At the harmonic transition-state theory on optB88-vdW//rev-vdW-DF2 level, O2(ads) → 2 O(ads) on Ru(0001) covered with 5.9 C2H5 nm⁻² (surface cell area 1.02 nm²) (remark: the same calculation in rev-vdW-DF2 missed its lab check on clean surfaces' barriers; an adsorbed state may be short-lived; no saddle was found on the path) shows a log10 k_fwd (s⁻¹) at 200 °C of 12.8, a log10 k_fwd (s⁻¹) at 300 °C of 12.9 and a log10 k_fwd (s⁻¹) at 400 °C of 13.0.